DFT results

Cr$_2$Mn in Cmcm (biaxially strained by +0.8% in the (010) plane) was studied in r2SCAN, where its mean density of states in a window of roughly ±0.2 eV centred on E$_F$ equals 1.087 states/eV per atom, its elastic strain energy equals 2.143 meV atom⁻¹ and its direction-averaged in-plane stress σ$_{ip}$ (positive for tension) equals 3.784 GPa. Pd$_2$AgZn in Fm$\bar{3}$m (at 8 GPa) was studied in MS2, where its mean density of states in a window of roughly ±0.2 eV centred on E$_F$ equals 0.168 states/eV per atom and its average electron speed at the Fermi level equals 10.32 10⁵ m/s. Within HSE06, Nb$_6$IrSn in Pm$\bar{3}$ is found to have a mean density of states in a window of roughly ±0.2 eV centred on E$_F$ of 0.770 states/eV per atom. Within rev-vdW-DF2, HfIrCu2 in P4/mmm (on the lattice of HfIrRh2) is found to have a mean density of states in a window of roughly ±0.2 eV centred on E$_F$ of 0.736 states/eV per atom and an average electron speed at the Fermi level of 3.472 10⁵ m/s. Ir$_3$Ni in P$\bar{6}$m2 was studied in LDA, where its mean density of states in a window of roughly ±0.2 eV centred on E$_F$ equals 1.343 states/eV per atom and its average electron speed at the Fermi level equals 3.484 10⁵ m/s. MgSc2Ga in P4/mmm was studied in PBEsol, where its mean density of states in a window of roughly ±0.2 eV centred on E$_F$ equals 0.863 states/eV per atom, its average electron speed at the Fermi level equals 2.839 10⁵ m/s, its Hill shear modulus equals 34.20 GPa, its isotropic Young's modulus in the Voigt–Reuss–Hill (VRH) scheme equals 87.77 GPa, its stiffness matrix element C11 equals 128.0 GPa and its stiffness matrix element C12 equals 11.34 GPa. AgCuSb in F$\bar{4}$3m (biaxially strained by -1.5% in the (001) plane) was studied in r2SCAN, where its mean density of states in a window of roughly ±0.2 eV centred on E$_F$ equals 0.331 states/eV per atom, its average electron speed at the Fermi level equals 10.04 10⁵ m/s, its elastic strain energy equals 1.994 meV atom⁻¹ and its direction-averaged in-plane stress σ$_{ip}$ (positive for tension) equals -1.335 GPa. Within LDA, Nb$_2$P$_3$ in P$\bar{6}$m2 is found to have a mean density of states in a window of roughly ±0.2 eV centred on E$_F$ of 0.726 states/eV per atom.